Simulation summary

crystal, case, method, remark, initial-state chemical shift of the Zn 1s binding energy from its mean in the defect-free film [eV], initial-state Zn 1s core-level shift (CLS) from the same atom's binding energy in the pristine structure [eV]
low-density a-InGaZnO4 (ρ = 5.53 g/cm³), "Zn atom (bonded to 5 O; 2.48 Å from the defect) at interstitial H (charge -1; as a hydroxyl; nearest metals Ga at 2.4 Å, Zn at 2.5 Å, In at 3.1 Å, Ga at 3.4 Å and Zn at 3.6 Å)", r²SCAN, "not checked against measurements; a learned potential made the glass; metals trap two of the electrons, and in HSE06 such forms are almost never as stable as charge +1; includes a lasting rearrangement of the glass; without the cell's charged background, about 0.2 eV higher per unit of positive charge; with the core hole its sign may differ", -0.13, 0.32